First-principles data

r²SCAN run on SrCu2O2 (space group I4_1/amd, #141), V_O⁰ finished: change in net spin moment caused by a single vacancy = 0.00 μB
GGA-PBEsol run on Mo5Ge3 (space group I4/mcm, #140), V_Mo⁰ finished: change in net spin moment caused by a single vacancy = 0.00 μB
r²SCAN run on CaCdO2 (space group R-3m), neutral O vacancy finished: change in net spin moment caused by a single vacancy = 0.00 μB
GGA-PBEsol run on V2GeN (space group P6_3/mmc, #194), Vac_N⁰ finished: change in net spin moment caused by a single vacancy = 0.00 μB
r²SCAN run on stannite-type copper magnesium tin sulfide, V_S⁰ finished: change in net spin moment caused by a single vacancy = 0.00 μB
r²SCAN+rVV10 run on Ca2GaSnN (space group P2_1/m, #11), V_N⁰ finished: change in net spin moment caused by a single vacancy = 0.00 μB
r²SCAN run on kesterite CZTSe, V_Cu⁰ finished: change in net spin moment caused by a single vacancy = 0.00 μB
r²SCAN run on La2Au (space group Pnma), neutral La vacancy finished: change in net spin moment caused by a single vacancy = 0.00 μB
r²SCAN run on Y2PbO (space group I-42d, #122), V_Y⁰ finished: change in net spin moment caused by a single vacancy = 0.00 μB
r²SCAN run on Rb3V5O14 (space group P31m, #157), Vac_O⁰ finished: change in net spin moment caused by a single vacancy = 2 μB
r²SCAN run on GaAl2N3 (space group Cm, #8), V_N⁰ finished: change in net spin moment caused by a single vacancy = 1 μB
r²SCAN run on Ba2Ta15O32 (space group R-3, #148), V_O⁰ finished: change in net spin moment caused by a single vacancy = 0.00 μB
r²SCAN run on AgZnGaSe3 (space group I-42d, #122), V_Zn⁰ finished: change in net spin moment caused by a single vacancy = 0.00 μB
r²SCAN run on Ho3Ge2Si3 (space group P-62c, #190), V_Si⁰ (remark: 4f moments left out) finished: change in net spin moment caused by a single vacancy = 0.00 μB
r²SCAN run on 6H-SrIrO3 (space group C2/c, #15), V_O⁰ finished: change in net spin moment caused by a single vacancy = 0.30 μB
r²SCAN run on ZrGe2O6 (space group C2/c, #15), V_O⁰ finished: change in net spin moment caused by a single vacancy = 0.00 μB
r²SCAN run on LuTaN2 (space group P6_3/mmc, #194), V_N⁰ finished: change in net spin moment caused by a single vacancy = 0.98 μB
r²SCAN run on LuInO3 (space group P6_3cm, #185), V_Lu⁰ finished: change in net spin moment caused by a single vacancy = 1 μB
r²SCAN run on Mo3Al2N (space group P4132), neutral N vacancy finished: change in net spin moment caused by a single vacancy = 0.00 μB
r²SCAN run on Gd3InO6 (space group Ia-3, #206), V_O⁰ finished: change in net spin moment caused by a single vacancy = 0.00 μB
r²SCAN+U run on CrZrSbO6 (space group P4_2nm, #102), V_O⁰ finished: change in net spin moment caused by a single vacancy = 0.00 μB
r²SCAN+rVV10 run on Gd3Pt5 (space group P-62m, #189), V_Pt⁰ finished: change in net spin moment caused by a single vacancy = 0.01 μB
r²SCAN run on MnCo2Ni8 (space group C2/m, #12), V_Ni⁰ finished: change in net spin moment caused by a single vacancy = -0.51 μB
r²SCAN run on MnPt7 (space group Fm-3m, #225), V_Mn⁰ finished: change in net spin moment caused by a single vacancy = 6.18 μB